polar orthorhombic (Pca21) ZrO2 with Ce on 6.25% of the cation sites ((111) film at -1% biaxial strain, one quasi-random Zr30Ce2O64 cell) was studied in r2SCAN+rVV10, where its Q_Bader(Ce), mean equals 2.41 e, its Q_Bader(Zr), mean equals 2.69 e and its Q_Bader(O), mean equals -1.34 e.
Within r2SCAN+rVV10, polar orthorhombic Hf0.5Zr0.5O2 with Ce substituting for 6.25% of the cations ((111) film, εxx = εyy = +3%, single SQS cell (Hf15Zr15Ce2O64)) is found to have a Q_Bader(Ce), mean of 2.42 e, a Q_Bader(Hf), mean of 2.73 e, a Q_Bader(Zr), mean of 2.69 e and a Q_Bader(O), mean of -1.35 e.
monoclinic (P21/c) HfO2 with Ce on 6.25% of the cation sites (clamped to the polar phase's (111) plane at -2% biaxial strain, in its own lowest orientation, one quasi-random Hf30Ce2O64 cell) was studied in r2SCAN+rVV10 (remark: the monoclinic phase is strongly distorted), where its Q_Bader(Ce), mean equals 2.42 e, its Q_Bader(Hf), mean equals 2.73 e and its Q_Bader(O), mean equals -1.35 e.
polar orthorhombic (Pca21) ZrO2 with Ce on 12.5% of the cation sites, with the dopants filling adjacent cation planes in turn, normal to the polar phase's c axis (stress-free, Zr28Ce4O64 cell) was studied in r2SCAN+rVV10, where its Q_Bader(Ce), mean equals 2.41 e, its Q_Bader(Zr), mean equals 2.69 e and its Q_Bader(O), mean equals -1.33 e.
antipolar orthorhombic (Pbca) Hf0.5Zr0.5O2 with Ce on 12.5% of the cation sites (stress-free, one quasi-random Hf14Zr14Ce4O64 cell) was studied in r2SCAN+rVV10, where its Q_Bader(Ce), mean equals 2.41 e, its Q_Bader(Hf), mean equals 2.73 e, its Q_Bader(Zr), mean equals 2.69 e and its Q_Bader(O), mean equals -1.34 e.
Within r2SCAN+rVV10, polar orthorhombic HfO2 with Ce substituting for 12.5% of the cations ((111) film, εxx = εyy = 0%, single SQS cell (Hf28Ce4O64)) is found to have a Q_Bader(Ce), mean of 2.41 e, a Q_Bader(Hf), mean of 2.73 e and a Q_Bader(O), mean of -1.35 e.